Crystal; Space group; Theory; Result
Au2TaMg; I4/mmm, #139; PET-OMat-S (machine-learned potential); volume per atom 17.9 A^3/atom
RbLi2InBr6; R-3; DFT-PBEsol; heat of formation -1.46 eV/atom